DFT results

FeTaO₄ [Pmc2₁]; DFT (r2SCAN); magnetization allowing for noncollinear spins: 0.00 T; m_net per magnetic atom (spins free to rotate): 0.00 μ_B
Li₈Mn₃Ti₄O₁₅ [Cm]; r2SCAN+U; magnetization allowing for noncollinear spins: 0.00 T; m_net per magnetic atom (spins free to rotate): 0.00 μ_B
MgMn₂Zn [Fm3̄m]; DFT (r2SCAN); magnetization allowing for noncollinear spins: 0.74 T; stabilisation of the most favourable collinear or non-collinear magnetic structure with respect to FM: 91 meV per magnetic atom
NaBaTi₅OsO₁₄ [R3m]; r2SCAN+U; magnetization allowing for noncollinear spins: 0.00 T; m_net per magnetic atom (spins free to rotate): 0.00 μ_B
Li₂MnRh₂O₅ [P3m1]; r2SCAN+U; magnetization allowing for noncollinear spins: 0.00 T; m_net per magnetic atom (spins free to rotate): 0.00 μ_B
BiMnO₃ [P6₃cm]; r2SCAN+rVV10; magnetization allowing for noncollinear spins: 0.00 T; m_net per magnetic atom (spins free to rotate): 0.00 μ_B
CsTlFe₂O₄ [P1]; r2SCAN+rVV10; magnetization allowing for noncollinear spins: 0.00 T; m_net per magnetic atom (spins free to rotate): 0.00 μ_B
CaCu₃Ni₂W₂O₁₂ [Pn3̄]; r2SCAN+U; magnetization allowing for noncollinear spins: 0.00 T; stabilisation of the most favourable collinear or non-collinear magnetic structure with respect to FM: 3 meV per magnetic atom
Cu₃Mg₄Fe₃Sb₂O₁₅ [P6̄2m]; r2SCAN+U; magnetization allowing for noncollinear spins: 0.00 T; m_net per magnetic atom (spins free to rotate): 0.00 μ_B
Li₂MnNb₂O₅ [R3m]; r2SCAN+U; magnetization allowing for noncollinear spins: 0.00 T; m_net per magnetic atom (spins free to rotate): 0.00 μ_B
Fe(OH)₃·H₂O [R3]; r2SCAN+U+rVV10; magnetization allowing for noncollinear spins: 0.00 T; m_net per magnetic atom (spins free to rotate): 0.00 μ_B
Fe₃CrO₆ [Ia3̄]; r2SCAN+U; magnetization allowing for noncollinear spins: 0.00 T; stabilisation of the most favourable collinear or non-collinear magnetic structure with respect to FM: 100 meV per magnetic atom
Mg₁₀MnBi₆Te₂ [P3m1]; r2SCAN+rVV10; magnetization allowing for noncollinear spins: 0.00 T; m_net per magnetic atom (spins free to rotate): 0.00 μ_B
Fe₇Al₂₇N₃₄ [C222]; DFT (r2SCAN); magnetization allowing for noncollinear spins: 0.03 T
Fe₂GeO₅ [Pbam]; r2SCAN+U; magnetization allowing for noncollinear spins: 0.00 T; m_net per magnetic atom (spins free to rotate): 0.00 μ_B
Fe4GeO8 [P-6m2]; r2SCAN+U; magnetization allowing for noncollinear spins: 0.00 T; m_net per magnetic atom (spins free to rotate): 0.00 μ_B
FeIn2Te4 [Cm]; r2SCAN+rVV10; magnetization allowing for noncollinear spins: 0.01 T; stabilisation of the most favourable collinear or non-collinear magnetic structure with respect to FM: 134 meV per magnetic atom
CsFeO₂ [P2₁]; DFT (r2SCAN); magnetization allowing for noncollinear spins: 0.00 T; stabilisation of the most favourable collinear or non-collinear magnetic structure with respect to FM: 460 meV per magnetic atom
MgFe₃AlZrO₉ [P3c1]; DFT (r2SCAN); magnetization allowing for noncollinear spins: 0.00 T; m_net per magnetic atom (spins free to rotate): 0.00 μ_B
YCu₃CrTc₃O₁₂ [R3̄]; r2SCAN+U; magnetization allowing for noncollinear spins: 0.19 T; stabilisation of the most favourable collinear or non-collinear magnetic structure with respect to FM: 176 meV per magnetic atom
Mn3Pd [P63/mmc]; DFT (r2SCAN); magnetization allowing for noncollinear spins: 0.00 T; stabilisation of the most favourable collinear or non-collinear magnetic structure with respect to FM: 201 meV per magnetic atom
Cu₁₅Fe₃Sc₁₅GaAlTiO₃₈N [P3]; r2SCAN+U; magnetization allowing for noncollinear spins: 0.00 T; stabilisation of the most favourable collinear or non-collinear magnetic structure with respect to FM: 364 meV per magnetic atom
Ag₃CdFe₃F₁₄ [R3̄m]; DFT (r2SCAN); magnetization allowing for noncollinear spins: 0.00 T; m_net per magnetic atom (spins free to rotate): 0.00 μ_B
Lu₂MnO₃(CN₂) [P6̄m2]; r2SCAN+rVV10; magnetization allowing for noncollinear spins: 0.00 T; m_net per magnetic atom (spins free to rotate): 0.00 μ_B